hydroxylated (101) surface of α-cristobalite SiO₂, 4.9 OH nm⁻², all single silanols, reaction O-Co(MeCp)* + H2O → O-Co(OH)* + MeCpH (co-reactant's ligand exchange; following O-H* + Co(MeCp)2 → O-Co(MeCp)* + MeCpH; the grafted Co is bonded to one O and one OH of the surface), 1.63 nm² supercell; r2SCAN+rVV10 (remark: not checked against measurements; the reference surface relaxed to a lower form); adsorption energy before reaction (negative if bound): -0.85 eV; reaction energy (from the separated reactants to the separated products): 0.74 eV; reaction energy (from the separated reactants to the separated products, at the best site found): 0.68 eV; reaction energy (from the separated reactants to the adsorbed products, before desorption): -0.56 eV; desorption energy of the gaseous product: 1.30 eV